Computed values

We ran LC-ωPBE on C8H28F10N4O2Ti2 (P21/c) (under an applied pressure of 2.5 GPa) (remark: not the ground state) and found that its net magnetic moment is 0.04 μB/atom. When FeSe6Zr3 (R-3) is calculated with GGA-PBEsol, the net magnetic moment is 0.27 μB/atom. When BaIrO6Si (P312) is calculated with revTPSS, the net magnetic moment is 0.28 μB/atom. When LuMn2Sn2 (I4/mmm) is calculated with r2SCAN meta-GGA (remark: not the ground state), the net magnetic moment is 1.56 μB/atom. When Ag3AuTi3 (Amm2) is calculated with r2SCAN meta-GGA, the net magnetic moment is 0.09 μB/atom. When CaLaCo4As4 (P4/mmm) is calculated with vdW-DF-cx, the net magnetic moment is 0.29 μB/atom. We ran GGA-PBEsol on C2PtTb (Amm2) (+2% strain applied along the [100] axis) and found that its net magnetic moment is 1.44 μB/atom. When FeNi4Zn3 (P4/mmm) (+1% biaxial strain in the (001) plane) is calculated with BEEF-vdW, the net magnetic moment is 0.44 μB/atom. We ran r2SCAN meta-GGA on In3NdZn (I4mm) and found that its net magnetic moment is 0.70 μB/atom. We ran LDA+U on Ge2Mn2Tm (I4/mmm) and found that its net magnetic moment is 0.95 μB/atom. We ran optPBE-vdW on BaCaCoMnO5 (I4/mmm) (-1% strain applied along the [001] axis) and found that its net magnetic moment is 0.57 μB/atom. When Co3Ni (P-6m2) (ε_biax = +1% in the (0001) plane) is calculated with GGA-PBEsol, the net magnetic moment is 1.39 μB/atom. We ran vdW-DF2 on Gd2CN2O2 (P-3m1) and found that its net magnetic moment is 2.00 μB/atom. We ran vdW-DF2 on Fe2CoPt3 (Cmmm) and found that its net magnetic moment is 1.41 μB/atom. When Al4CrPt2 (R-3m) is calculated with GGA-PBEsol, the net magnetic moment is 0.00 μB/atom. When SeTeV (P-3m1) (in the MoSeTe lattice) is calculated with rev-vdW-DF2, the net magnetic moment is 0.30 μB/atom. When Al3VZr2 (R-3m) (magnetic ordering: ferromagnetic) is calculated with DFT-LDA, the net magnetic moment is 0.00 μB/atom. When Ba3Ce4O9 (R3) is calculated with GGA-PBEsol, the net magnetic moment is 0.25 μB/atom. When CsF5FrMn (Pmmm) (in the FrRbMnF5 lattice) is calculated with r2SCAN+rVV10, the net magnetic moment is 0.00 μB/atom. When Al2Co4CrRu (R-3m) is calculated with HSE06 hybrid DFT (remark: doubtful: the cell isn't fully relaxed), the net magnetic moment is 1.34 μB/atom. When FeSi2Ti2 (P4/mbm) (in the FeTi2Ge2 lattice) is calculated with GGA-PBEsol, the net magnetic moment is 0.22 μB/atom. When Co2Sn3 (P-4c2) (ε_biax = +2% in the (001) plane) is calculated with GGA-PBEsol (remark: doubtful), the net magnetic moment is 0.21 μB/atom. When GaU (P-6m2) is calculated with HSE06 hybrid DFT (remark: doubtful), the net magnetic moment is 1.09 μB/atom. We ran HSE06 hybrid DFT on Cl6CrCs2Pb (Fm-3m) (magnetic ordering: ferromagnetic) and found that its net magnetic moment is 0.40 μB/atom.